Task: estimate the DFT (r2SCAN) result for rubidium bismuth oxide (RbBiO3) [Pm-3m].
Answer: formation energy -1.18 eV per atom

Q: What does DFT (r2SCAN) give for the (10-10) face of barium mercury fluoride (Ba2HgF6) [P-3m1] (remark: perhaps lowered by a distortion)?
A: The surface energy is 0.40 J/m².

Task: estimate the DFT (r2SCAN) result for tantalum iron boride (TaFeB) [P-62m].
Answer: shear modulus 186 GPa and Young's modulus 452 GPa

Q: What does DFT (r2SCAN) give for Mg2Be4CO4 [I4/mmm]?
A: The calculated band gap is 2.55 eV.